Calculated properties

| compound | symmetry | case | theory | remark | result | experiment |
|---|---|---|---|---|---|---|
| amorphous InGaZnO_x (In/Ga/Zn molar ratio 2/1/2) | - | Ga atom (bonded to 4 O; 3.84 Å from the defect) at two interstitial H from a split H2 (charge 0; as one H on metal and a hydroxyl; the metals nearest to either H are In at 1.9 Å, Zn at 2.4 Å, Zn at 2.4 Å, Zn at 2.5 Å and Zn at 2.5 Å) | r2SCAN meta-GGA | such values missed their lab check; a learned potential made the glass | C_Q (e²qQ/h) of ⁷¹Ga -15.8 MHz; electric field gradient asymmetry parameter 0.10 | - |
| clean TiN(100) | - | reaction WCl5 → WCl4* + Cl* (dissociative adsorption), 1.16 nm² cell | r2SCAN+rVV10 | its electronic state is in doubt | Bader atomic charge Q(Ti) of the reacting atom in the transition-state structure 1.77 e; Bader atomic charge Q(N) of the reacting atom in the transition-state structure -1.79 e; Bader atomic charge Q(W) of the reacting atom in the transition-state structure 1.50 e; Bader atomic charge Q(Cl) of the reacting atom in the transition-state structure -0.67 e | - |
| amorphous InGaZnO_x (In/Ga/Zn molar ratio 1/1/2) | - | O atom (neighbours Zn at 1.89 Å (which has 4 O), In at 2.12 Å (6 O), In at 2.13 Å (6 O)), defect-free, quenched sample 8, 1 eV broadening, energy scale calibrated to ZnO's measured peak | r2SCAN with a full core hole | not checked against measurements; a learned potential made the glass | O K-edge absorption cross section at the 1st of 3 peaks 0.73 Mb; O K-edge absorption cross section at the 2nd of 3 peaks 0.79 Mb; photoabsorption cross-section σ at the 3rd of 3 O K-edge peaks 0.48 Mb | - |
| gaseous MoOCl | - | name: chlorooxomolybdenum | G0W0@ωB97X-D3(BJ)//ωB97X-D3(BJ) | not checked against measurements | binding energy of occupied level 7 counted down from the HOMO, degenerate levels counted once 12.7 eV; binding energy of occupied level 8 counted down from the HOMO, degenerate levels counted once 13.7 eV; binding energy of occupied level 9 counted down from the HOMO, degenerate levels counted once 13.9 eV; binding energy of occupied level 10 counted down from the HOMO, degenerate levels counted once 14.1 eV; binding energy of occupied level 11 counted down from the HOMO, degenerate levels counted once 14.6 eV; binding energy of occupied level 12 counted down from the HOMO, degenerate levels counted once 24.6 eV | - |
| α-cristobalite SiO2(101) surface with 4.9 single silanol groups per nm² | - | Ge atom (in C10H28GeO2SbSi2; bonded to 2 O and Sb, and to O of the surface) of the adsorbed product of the step O-Ge(OEt)3* + Sb(SiMe3)3 → O-Ge(OEt)2(Sb(SiMe3)2)* + SiMe3(OEt) (earlier: Ge(OEt)4 binds at O-H and loses OEt as EtOH), coverage 0.61 per nm² | r2SCAN on r2SCAN+rVV10 geometries | the product may have lower forms | ground-state Bader charge of Ge 1.70 e | - |
| ScAl | Pm-3m | vacancy-assisted Bi migration, on Al's site, paired with a vacancy of Al | r2SCAN meta-GGA | - | Bader charge of Bi in the lowest-energy configuration -1.67 e; magnetic moment of the bismuth atom in the minimum-energy configuration 0 μ_B; defect relaxation volume in the ground state 9.3 Å³; minimum Bi-Sc distance in the ground state 2.93 Å; minimum Bi-Al distance in the ground state 3.46 Å | - |
| one Zr atom in Ti(0001) (substitutional site, top surface layer) | - | - | r2SCAN+rVV10 on rescaled rev-vdW-DF2 geometries | the same calculation in rev-vdW-DF2 missed its lab check on pure metals; magnetic, but relaxed without spin | substitution energy of Zr for Ti relative to bulk Zr and bulk Ti -0.24 eV; E_seg (vs. equivalent site 4.5 Å deep, negative when this site is preferred) -0.46 eV | - |
| adsorbed Ni(C2H5)Cl + adsorbed H → adsorbed NiCl + adsorbed C2H6 on Al-terminated Ni2Al3(10-11) | - | - | optB88-vdW//rev-vdW-DF2 | this method puts whole depositions too far uphill | reaction energy relative to isolated adsorbed species, without coadsorbate interactions 0.10 eV | - |
| BP (boron phosphide) | F-43m | P-site N in the core of the 30° P-core Shockley partial, Burgers vector 1/6⟨112⟩, line along ⟨110⟩, glide plane (111), core structure: glide set, with its core atoms paired along the line, one defect per 12.8 Å of line | r2SCAN meta-GGA | this method missed its lab check in Si; includes the potential of a charged line, which depends on the cell | dislocation binding energy for a Fermi level 0.15 eV above the valence band maximum, positive if attractive 0.73 eV; dislocation binding energy for a Fermi level 1.15 eV above the valence band maximum, positive if attractive 1.90 eV | - |
| Pd2Si (palladium silicide) | P-62m | Ni substitutional on Pd (Ni_Pd), the lowest of the inequivalent sites | optB86b-vdW on r2SCAN geometries | not checked against measurements | solution energy of Ni relative to bulk Ni and bulk Pd 0.28 eV | - |
| gaseous PCl2(NEt2) | - | name: dichloro(diethylamino)phosphine | binary-encounter-Bethe (BEB) theory on Hartree-Fock orbitals with an ωB97M-V threshold | this method missed its lab check | maximum of the total ionization cross section σ_ion(E) for electron collisions 21.6 Å² | - |
| AlN (aluminum nitride) | - | Ir substitutional on Al (Ir_Al), charge 0, spin 1, about C3v symmetry | HSE06 hybrid DFT | - | total spin-up minus spin-down population of the Al atoms 0.14 electrons; total spin-up minus spin-down population of the Ir atoms 1.23 electrons; total spin-up minus spin-down population of the N atoms 0.63 electrons | - |
| protonolysis reaction GeCl4(g) + (CH3)2NNH2(g) → GeCl3NHN(CH3)2(g) + HCl(g) | - | - | transition-state theory with Eckart tunneling on PBE0-D3(BJ)//ωB97X-D3(BJ) | the same calculation in ωB97M-V missed its lab check on rates | log10(k_∞/cm³ molecule⁻¹ s⁻¹) at 100 °C -22.3; log10(k_∞/cm³ molecule⁻¹ s⁻¹) at 200 °C -20.8; log10(k_∞/cm³ molecule⁻¹ s⁻¹) at 300 °C -19.8; log10(k_∞/cm³ molecule⁻¹ s⁻¹) at 400 °C -19.1 | - |
| interstitial O in loosely packed, low-density amorphous InGaZnO4 (5.53 g/cm³) | - | at a site where it rests at charge 0 as a peroxide ion, with O bonded to Ga at 1.87 Å, Zn at 1.95 Å, and O bonded to Zn at 1.96 Å, Zn at 2.19 Å | HSE06 hybrid DFT | a learned potential made the glass; not checked against measurements, and a related check on crystals missed; the RPA puts such levels lower in energy; one site in one model; includes a lasting rearrangement of the glass | (2-/0) thermodynamic transition level below the conduction band edge 1.57 eV | - |
| (2×1) reconstruction of clean Si(001) | - | reaction B(CH3)3(g) → B(CH3)2* + CH3* (dissociative adsorption; the two halves go to the two atoms of one dimer) at whichever two nearby dimer atoms give the lowest path (bare Si and bare Si), 2.36 nm² cell | RPBE//r2SCAN+rVV10 | not checked against measurements | binding energy of the reactant to the surface (negative if bound) 0.12 eV; reaction energy relative to the separated reactants -1.33 eV | - |
| GaP (gallium(III) phosphide) | - | Ti substitutional on Ga (Ti_Ga), net spin 0 μB at charge +1 and 1 μB at charge 0 | DD-r2SCAN | - | (0/+) thermodynamic transition level above the valence band edge 0.67 eV; donor ionization energy (0/+) 1.68 eV | GaP (F-43m): defect level above the valence band 1 eV (for Ti, donor) |